Q: What does vdW-DF-C09 give for Ga5AlN6(10-10) surface [P31m, no. 157] (thickness t = 9.5 Å)?
A: The electron affinity (EA) is 3.87 eV.

Q: What does PET-OMAD-S (machine-learned potential) give for TaNbC [P3m1]?
A: The lowest optical phonon frequency at Γ (imaginary shown as negative) is 138.8 cm-1.